Computed values

## Al3Mo2Sr3 (Cmcm, No. 63)
r²SCAN results
remark: the magnetic order is undecided
net spin moment: 0.02 μ_B/atom

## Ni3VO5 (C2/m)
r²SCAN+U results
net spin moment: 0.00 μ_B/atom

## RhCoSi (Cmcm, No. 63)
r²SCAN results
net spin moment: 0.00 μ_B/atom

## ZnNiRhO4 (Imma)
r²SCAN+U results
net spin moment: 0.14 μ_B/atom

## Mg3(PO4)2 (Cmce)
r²SCAN results
net spin moment: 0.00 μ_B/atom

## BaTe (barium monotelluride) (Cmcm, No. 63)
r²SCAN results
net spin moment: 0.00 μ_B/atom

## GeO2 (I41/amd)
r²SCAN results
net spin moment: 0.00 μ_B/atom

## NpPd2Sb (Cm)
r²SCAN+rVV10 results
net spin moment: 0.00 μ_B/atom

## CoY4Si2 (P-3, No. 147)
r²SCAN results
net spin moment: 0.18 μ_B/atom

## MoVTi4C3N3 (P63/mmc, No. 194)
r²SCAN results
net spin moment: 0.00 μ_B/atom

## Fe3RbO5 (Fm-3, No. 202)
r²SCAN+U results
net spin moment: 0.00 μ_B/atom

## TaZr2Co2N5 (P-3m1, No. 164)
r²SCAN results
net spin moment: 0.00 μ_B/atom

## MoCa3O5 (C2/m, No. 12)
HSE results
net spin moment: 0.00 μ_B/atom

## Ca5MgFe4C14O40 (P1, No. 1)
r²SCAN+U results
net spin moment: 0.00 μ_B/atom

## CoNbGe (P4/nmm, No. 129)
GGA-PBEsol results
net spin moment: 0.00 μ_B/atom

## Mn4B6PoO12 (I-43m, No. 217)
r²SCAN+U results
net spin moment: 0.00 μ_B/atom

## Ge2B2O7 (C2/m, No. 12)
r²SCAN results
net spin moment: 0.00 μ_B/atom

## MoGaYO6 (P-6c2, No. 188)
r²SCAN results
net spin moment: 0.00 μ_B/atom

## Mg2Al2O5 (C2/m)
r²SCAN results
net spin moment: 0.00 μ_B/atom

## MnTiHfC (P4/mmm, No. 123)
r²SCAN results
net spin moment: 0.00 μ_B/atom

## ZnV (Cmmm, No. 65)
r²SCAN results
net spin moment: 0.00 μ_B/atom

## V4Mo9N14 (P63/m)
r²SCAN results
net spin moment: 0.00 μ_B/atom

## AlCdSrF7 (Cmce, No. 64)
r²SCAN results
net spin moment: 0.00 μ_B/atom

## MoGa2MgS6 (C2/c, No. 15)
r²SCAN results
net spin moment: 0.00 μ_B/atom